First-principles data

formula	space group	case	functional	remark	formation energy [eV]
Ge3SiO8	C2/m	neutral H_i, 36 atoms per supercell, pure elements as reference	r²SCAN+rVV10	doubtful: it includes the strain energy of another functional's geometry	2.9
CuInSnO4	Imma	neutral In-on-Cu antisite, 28-atom cell, from the pure elements	MACE-MPA-0 (machine-learned potential)	-	-1.6
Sc5Al3N8 (scandium aluminum nitride)	Cmm2	neutral Sc_Al (site 1 of 2), 32 atoms per supercell, pure elements as reference	GGA-PBEsol	-	-1.5
InGaAlN3	Cm	neutral In-on-Ga antisite (site 1 of 2), 36-atom cell, from the pure elements	PET-OMat-S (machine-learned potential)	-	1.2
Ga4PAs3	R3m	neutral V_P, 32 atoms per supercell, pure elements as reference	r²SCAN	doubtful: it includes the strain energy of another functional's geometry	3.5
HgZn3S4 (mercury zinc sulfide)	P-4m2	neutral S_Hg, +1.2% biaxial strain in the (001) plane of the ordered structure, 32-atom supercell, referenced to the pure elements	r²SCAN+SOC	doubtful: it includes the strain energy of another functional's geometry	2.4
Si2CGe	P3m1	neutral Ge vacancy, 36-atom cell, from the pure elements	PBEsol+D3(BJ)	doubtful: it includes the strain energy of another functional's geometry	-1.0
zinc-blende SiGe	F-43m	neutral Ge vacancy, 54-atom cell, Ge-rich	MACE-MPA-0 (machine-learned potential)	-	2.6
In3Ga2As3Sb2	Cm	neutral In_Sb (next to 4 In), 30 atoms per supercell, pure elements as reference	PBEsol+D3	doubtful: it includes the strain energy of another functional's geometry	1.0
alumotantite (AlTaO4)	-	neutral V_Ta, 48 atoms per supercell, pure elements as reference	SCAN	doubtful: it includes the strain energy of another functional's geometry	17.8
GaAs (gallium arsenide)	P3m1	neutral Cu_i, gallium-rich, 36 atoms/cell	GGA-PBE	doubtful	1.6
Ga2AlP2As	P3m1	neutral Ga_i, 24 atoms per supercell, pure elements as reference	PET-OMat-S (machine-learned potential)	-	2.9
SnSi3Ge4	Amm2	neutral Si-on-Sn antisite, under -2% of biaxial strain in the (001) plane, 32-atom cell, from the pure elements	GGA-PBE	-	-0.5
Ti3NbAl2C2 (titanium niobium aluminum carbide)	P3m1	neutral V_C (next to 6 Ti), 32 atoms per supercell, pure elements as reference	PET-OMat-S (machine-learned potential)	-	2.9
Li3Ga2	R-3m	neutral C interstitial, 35-atom cell, Ga-rich	PET-OMAD-S (machine-learned potential)	-	2.6
BeCdSi2P4	I-4	neutral Si_Be, 32 atoms per supercell, pure elements as reference	SevenNet-0 (machine-learned potential)	-	0.8
Sc2Ga2SiO8	C2/m	neutral Ga_Sc, 39 atoms per supercell, pure elements as reference	SevenNet-l3i5+D3(BJ) (machine-learned potential)	-	3.8
WMoS4	P-6m2	neutral W-on-Mo antisite, 24-atom cell, from the pure elements	PET-MAD-S 1.6+D3(BJ) (machine-learned potential)	-	0.2
Al4BAs5	Cm	neutral V_As (site 2 of 5), 30 atoms per supercell, pure elements as reference	r²SCAN	-	3.2
ZrTaNb2N4 (zirconium tantalum niobium nitride)	P-6m2	neutral Zr_Nb, 32 atoms per supercell, pure elements as reference	GGA-PBEsol	-	-1.1
NbTi3O8 (niobium titanium oxide)	Cmmm	neutral V_O (site 3 of 3), 24 atoms per supercell, pure elements as reference	optB88-vdW	doubtful: it includes the strain energy of another functional's geometry	6.0
Mg2Ir4GaSb (magnesium iridium gallium antimonide)	R-3m	neutral V_Ir (8-fold site), 32 atoms per supercell, pure elements as reference	GGA-PBE	-	0.0
Al4PSbAs2	I-4	neutral V_As (site 1 of 2), 32 atoms per supercell, pure elements as reference	r²SCAN	-	4.3
Cs4Au6S5 (cesium gold sulfide)	P31m	neutral Au_S (3-fold site), 30 atoms per supercell, pure elements as reference	GGA-PBEsol	-	2.6